Simulation summary

We ran r2SCAN + SOC on electron transport in SrSiN2 (space group P2_1/c, monoclinic) and found that its peak relaxation-time-normalized power factor at 300 K is 8.0 ×10¹⁰ W/(m K² s), its peak relaxation-time-normalized power factor at 600 K is 20 ×10¹⁰ W/(m K² s) and its peak relaxation-time-normalized power factor at 900 K is 33 ×10¹⁰ W/(m K² s).
When electron transport in AgCu2PS4 (space group Pmn2_1, orthorhombic) is calculated with HSE06 + SOC, the thermopower at 900 K for a doping level of 1e+18 cm⁻³ is -660 μV/K, the thermopower at 900 K for a doping level of 1e+19 cm⁻³ is -464 μV/K, the thermopower at 900 K for a doping level of 1e+20 cm⁻³ is -285 μV/K and the thermopower at 900 K for a doping level of 1e+21 cm⁻³ is -136 μV/K.
When Lu6WO12 (space group R-3) (at 600 K) is calculated with r²SCAN, the size of cubic forces relative to harmonic forces in per cent for classical thermal motion is 21, the four-phonon share of heat-carrying phonon scattering in per cent is 22 and the percentage contribution of tunneling to thermal conductivity is 31.
We ran r2SCAN+U on VO2 (space group I4/m) and found that its hull distance is 60 meV atom⁻¹ and its density is 3.82 g/cm³. Experiment gives VO2 (monoclinic, P21/c) a density of 4.65 g/cm³ (X-ray density).
When valence-band holes in vacancy-ordered double perovskite rubidium hexabromopalladate (space group Fm-3m, cubic) is calculated with r2SCAN + SOC (remark: The undoped crystal's own electrons and holes change the coefficient by 10 μV/K or more up to 10¹⁹ per cm³ at 600 K and up to 10²⁰ at 900 K, and the second set's often at heavier doping and lower temperature too. Those values, of which some even have their sign reversed, hang on the gap, and on giving electrons and holes the same relaxation time. r2SCAN usually makes a gap too narrow. HSE06 gives these bands a gap of 1.22 eV), the peak relaxation-time-normalized power factor at 300 K is 20 ×10¹⁰ W/(m K² s), the peak relaxation-time-normalized power factor at 600 K is 40 ×10¹⁰ W/(m K² s) and the peak relaxation-time-normalized power factor at 900 K is 49 ×10¹⁰ W/(m K² s).
When Ti4P3 (space group I-43d, cubic) is calculated with r²SCAN, the mean Ti on-site force constant is 147 N/m and the mean P on-site force constant is 189 N/m.
When cadmium sulphide (CdS) (space group R3m, rhombohedral) (for T = 300 K) is calculated with r2SCAN+rVV10, the κL along a in a single 100 nm grain is 5.0 W/m·K, the lattice contribution to the thermal conductivity along b within one grain of size 100 nm is 5.0 W/m·K and the c-axis lattice thermal conductivity of a single 100 nm grain is 4.3 W/m·K.
We ran r²SCAN on spinel magnesium thiochromite and found that its V/N is 18.8 Å³/atom.
When Sr2ZnPN (space group P21/m) (at 300 K) is calculated with r²SCAN, the κL along a in a single 100 nm grain is 2.4 W/m·K, the lattice contribution to the thermal conductivity along b within one grain of size 100 nm is 4.3 W/m·K and the c-axis lattice thermal conductivity of a single 100 nm grain is 2.1 W/m·K.
When Ir3Cu (space group R-3m) is calculated with PBEsol + SOC, the a-axis resistivity at 300 K is 7.7 uOhm cm and the electrical resistivity along the c axis at 300 K is 12 uOhm cm.
When Mn3Al10 (space group P63/mmc) is calculated with r²SCAN, the sum of the elastic compliance constants s11 and s12 at 0 K is 4.18 1/TPa, the compliance coefficient S13 (0 K) is -1.22 1/TPa and the compliance coefficient S33 (0 K) is 6.76 1/TPa.
We ran r2SCAN + SOC on NaNdSe2 (space group R-3m, rhombohedral) and found that its intrinsic S at T = 900 K (DOS scattering model) is -729 μV/K.
When half-Heusler ZrNiGe (space group F-43m) is calculated with r²SCAN, the maximum thickness-shear-mode (TSM) coupling coefficient k² is 1.3 %, the maximum e31,f is 0.54 C/m2 and the maximum harvesting FOM (e31,f)²/(ε_0ε_r) is 1.4 GPa.
We ran r²SCAN on the Mo 3d XPS peak of molybdenum(VI) oxide (MoO3) (space group Cmcm, orthorhombic) (reference: molybdenum, in space group 229) and found that its binding energy with respect to the top of the valence band is 230.33 eV, its ΔBE is 2.43 eV, its initial-state component of the XPS chemical shift is 1.13 eV and its core-hole screening contribution to the binding energy shift is 1.30 eV.
We ran r²SCAN on Li2CuW2O8 (space group P-1, triclinic) and found that its formation energy per atom is -2.14 eV per atom.
When TiP2S6 (space group Fdd2, orthorhombic) is calculated with r2SCAN+rVV10 and r2SCAN, the centre of the most intense infrared absorption band is 292 cm^-1, the integrated IR intensity (strongest peak) is 943 km/mol, the combined IR intensity of all vibrational modes is 4996 km/mol and the maximum polar-mode LO frequency ωLO is 623 cm^-1.
We ran r²SCAN on Cu2C3S3 (space group P-1, triclinic) (for T = 300 K) and found that its phonon frequency at which cumulative κ_lat reaches 50% of the total is 53 cm^-1 and its phonon frequency at which cumulative κ_lat reaches 90% of the total is 257 cm^-1.
We ran HSE06 + SOC on valence-band holes in BaTeSe (space group Imm2, orthorhombic) and found that its thermopower at 600 K for a doping level of 1e+18 cm⁻³ is -8 μV/K, its thermopower at 600 K for a doping level of 1e+19 cm⁻³ is -8 μV/K, its thermopower at 600 K for a doping level of 1e+20 cm⁻³ is -9 μV/K and its thermopower at 600 K for a doping level of 1e+21 cm⁻³ is -26 μV/K.
When K2PdH4 (space group I4/mmm, tetragonal) is calculated with r²SCAN, the average frequency weighted by the K partial VDOS is 106 cm^-1, the average frequency weighted by the Pd partial VDOS is 110 cm^-1 and the average frequency weighted by the H partial VDOS is 1010 cm^-1.
We ran r²SCAN on LaErO3 (space group Pnma) and found that its centre of the most intense infrared absorption band is 322 cm^-1, its integrated IR intensity (strongest peak) is 747 km/mol, its combined IR intensity of all vibrational modes is 4597 km/mol and its maximum polar-mode LO frequency ωLO is 603 cm^-1.
We ran HSE06 + SOC on Ba2MgAsP (space group Cmc2_1, orthorhombic) and found that its intrinsic Seebeck coefficient at 900 K is -415 μV/K.
When Pb2MgWO6 (space group Fm-3m) is calculated with r²SCAN (remark: has imaginary modes; without LO-TO splitting), the highest-frequency Γ mode without LO–TO splitting is 849 cm^-1.
We ran r²SCAN on AgGeO(AsO4) (space group C2/c, monoclinic) (for T = 600 K) and found that its κL along a in a single 100 nm grain is 1.8 W/m·K, its lattice contribution to the thermal conductivity along b within one grain of size 100 nm is 1.7 W/m·K and its c-axis lattice thermal conductivity of a single 100 nm grain is 2.0 W/m·K.
We ran r²SCAN on barium cuprate (BaCuO2) (space group Cmcm, orthorhombic) (for T = 300 K) and found that its heat-carrier mean free path (median) is 39 nm, its median group velocity of heat-carrying phonons is 2.5 km/s and its median relaxation time of heat-carrying phonons is 16 ps.